First-principles data

- Pca2₁ ZrO2 with Y on 12.5% and Nb on 12.5% of the cation sites, fully relaxed at zero stress, one Zr24Y4Nb4O64 special quasirandom structure, uniform switching path that exchanges the polar and spacer layers: r²SCAN (remark: the same calculation in r2SCAN+rVV10 missed its lab check; real films switch at far lower fields) intrinsic coercive field from the maximum slope of the switching path, forward 5.0 MV/cm, intrinsic Ec from the steepest slope of the path (backward) 7.8 MV/cm
- wurtzite GaN with Mg on 4.17% of the cation sites and Nb on 2.08% of the cation sites, stress-free, one quasi-random Ga45Mg2NbN48 cell, uniform polarization reversal through the layered hexagonal structure: r²SCAN (remark: the same calculation in r2SCAN+rVV10 missed its lab check; real films switch at far lower fields) intrinsic coercive field from the maximum slope of the switching path, forward 36.0 MV/cm, intrinsic Ec from the steepest slope of the path (backward) 36.1 MV/cm
- wurtzite ZnO, (0001) film at -2% biaxial strain, uniform polarization reversal through the layered hexagonal structure: LDA (remark: the same calculation in r2SCAN+rVV10 missed its lab check; real films switch at far lower fields) intrinsic coercive field from the maximum slope of the switching path, forward 43.8 MV/cm, intrinsic Ec from the steepest slope of the path (backward) 43.9 MV/cm
- Pca2₁ Hf0.5Zr0.5O2 with Lu on 12.5% and Ta on 12.5% of the cation sites, 0 GPa, one Hf12Zr12Lu4Ta4O64 quasirandom supercell, spatially uniform +P to −P switching, cross-plane oxygen motion through Pbcm: r²SCAN (remark: the same calculation in r2SCAN+rVV10 missed its lab check; real films switch at far lower fields) intrinsic coercive field from the maximum slope of the switching path, forward 17.2 MV/cm, intrinsic Ec from the steepest slope of the path (backward) 17.7 MV/cm
- Hf0.5Zr0.5O2 (polar orthorhombic Pca2₁) doped with Be on 6.25% of the cation sublattice and charge-balanced by vacancies on 3.12% of O sites, 0 GPa, one Hf15Zr15Be2O62 quasirandom supercell, spatially uniform +P to −P switching, cross-plane oxygen motion through Pbcm: LDA (remark: the same calculation in r2SCAN+rVV10 missed its lab check; real films switch at far lower fields) intrinsic coercive field from the maximum slope of the switching path, forward 21.7 MV/cm, intrinsic Ec from the steepest slope of the path (backward) 23.3 MV/cm
- wurtzite GaN with Ca on 8.33% of the cation sites and Hf on 8.33% of the cation sites, stress-free, one quasi-random Ga40Ca4Hf4N48 cell, uniform polarization reversal through the layered hexagonal structure: PBEsol (remark: the same calculation in r2SCAN+rVV10 missed its lab check; real films switch at far lower fields) intrinsic coercive field from the maximum slope of the switching path, forward 29.8 MV/cm, intrinsic Ec from the steepest slope of the path (backward) 27.0 MV/cm
- polar orthorhombic (Pca21) HfO2 with Ti on 6.25% of the cation sites, (111) film at 0% biaxial strain, one quasi-random Hf30Ti2O64 cell, uniform polarization reversal with oxygen crossing the cation planes, through Pbcm: r²SCAN (remark: the same calculation in r2SCAN+rVV10 missed its lab check; real films switch at far lower fields) intrinsic coercive field from the maximum slope of the switching path, forward 17.4 MV/cm, intrinsic Ec from the steepest slope of the path (backward) 17.8 MV/cm
- Hf0.5Zr0.5O2:Ce (Pca2₁, Ce on 6.25% of cation sites), (001) film, 0% biaxial strain, Hf15Zr15Ce2O64 SQS cell, homogeneous polarization switching with polar and spacer layers interchanged: PBEsol (remark: the same calculation in r2SCAN+rVV10 missed its lab check; real films switch at far lower fields) intrinsic coercive field from the maximum slope of the switching path, forward 12.0 MV/cm, intrinsic Ec from the steepest slope of the path (backward) 11.9 MV/cm
- Hf0.5Zr0.5O2 in the polar orthorhombic Pca2_1 phase, (001) film, +3% biaxial strain, Hf16Zr16O64 SQS cell, homogeneous polarization switching with polar and spacer layers interchanged: LDA (remark: the same calculation in r2SCAN+rVV10 missed its lab check; real films switch at far lower fields) intrinsic coercive field from the maximum slope of the switching path, forward 32.9 MV/cm, intrinsic Ec from the steepest slope of the path (backward) 36.1 MV/cm
- HfO2 (polar orthorhombic Pca2₁) doped with Sr on 3.12% of the cation sublattice and charge-balanced by vacancies on 1.56% of O sites, (111) film, +1% biaxial strain, Hf31SrO63 SQS cell, homogeneous polarization switching via the tetragonal phase: PBEsol (remark: the same calculation in r2SCAN+rVV10 missed its lab check; the tetragonal structure is distorted; real films switch at far lower fields) intrinsic coercive field from the maximum slope of the switching path, forward 15.8 MV/cm, intrinsic Ec from the steepest slope of the path (backward) 8.5 MV/cm
- polar orthorhombic (Pca21) Hf0.5Zr0.5O2 with Al on 3.12% of the cation sites, Ga on 3.12% of the cation sites and compensating vacancies on 1.56% of the O sites, stress-free, one quasi-random Hf15Zr15AlGaO63 cell, uniform polarization reversal with the polar and spacer layers swapping roles: LDA (remark: the same calculation in r2SCAN+rVV10 missed its lab check; real films switch at far lower fields) intrinsic coercive field from the maximum slope of the switching path, forward 7.7 MV/cm, intrinsic Ec from the steepest slope of the path (backward) 6.7 MV/cm
- wurtzite GaN with Ca on 16.7% of the cation sites and Ge on 16.7% of the cation sites, stress-free, one quasi-random Ga32Ca8Ge8N48 cell, uniform polarization reversal through the layered hexagonal structure: r²SCAN (remark: the same calculation in r2SCAN+rVV10 missed its lab check; real films switch at far lower fields) intrinsic coercive field from the maximum slope of the switching path, forward 39.2 MV/cm, intrinsic Ec from the steepest slope of the path (backward) 40.8 MV/cm